First-principles data

1. SnW2MoS8 (tin tungsten molybdenum sulfide) [Pmm2]: LDA density of electronic states g(E) within roughly 0.4 eV on either side of the Fermi level 0.221 states/eV per atom
2. intermetallic Pt3Cu2Al10 [I4/mmm], zinc substituting for copper, 1 in 4: r2SCAN+rVV10 density of electronic states g(E) within roughly 0.4 eV on either side of the Fermi level 0.344 states/eV per atom
3. Hf5Ge3N [P63/mcm], neutral Hf vacancy (17-fold site), 36-atom cell: HSE density of electronic states g(E) within roughly 0.4 eV on either side of the Fermi level 0.349 states/eV per atom
4. Sn3CuO4 (tin copper oxide), arsenic substituting for oxygen (next to 1 Cu) in a sheet, 25% As: HSE density of electronic states g(E) within roughly 0.4 eV on either side of the Fermi level 0.181 states/eV per atom
5. intermetallic Ni7Sn [Fm-3m], neutral nickel-on-tin antisite, 32-atom cell: OFR2 density of electronic states g(E) within roughly 0.4 eV on either side of the Fermi level 1.292 states/eV per atom, spin polarization near the Fermi level -56.04 %, total magnetic moment per cell 14.5 μ_B, maximum local spin moment 0.693 μ_B
6. NbMo5PtAg [Pmm2], In substituting for Ag, 1 in 4: r2SCAN+SOC density of electronic states g(E) within roughly 0.4 eV on either side of the Fermi level 0.932 states/eV per atom
7. intermetallic Mg3Cu8Zn [Cm], neutral vacant copper site (site 5 of 6), 36-atom cell: HSE density of electronic states g(E) within roughly 0.4 eV on either side of the Fermi level 0.272 states/eV per atom
8. D022 NbAl3 [I4/mmm], Rh substituting for Al (site 2 of 2), 1 in 27: HSE density of electronic states g(E) within roughly 0.4 eV on either side of the Fermi level 0.283 states/eV per atom